Simulation summary

Crystal  System  Method  Remark  Core-level Pt 4f7/2 binding energy (from the Fermi level, calibrated to one measured line) [eV]  Core-level Pt 4f7/2 binding-energy shift (relative to the substrate's own line) [eV]
clean (111) surface of platinum  surface Pt atom (bonded to 9 Pt, and to Cl of the adsorbate; level with the adsorbate-free surface's top heavy atom; one of 3 alike) beside reacted SiMe3Cl (split into C3H9Si (on Pt) and Cl (on Pt)), 0.94 nm⁻² coverage  PBEsol ΔSCF on r²SCAN+rVV10 geometries  its lab check passed, but had no case like this; other products may be lower  70.94  -0.12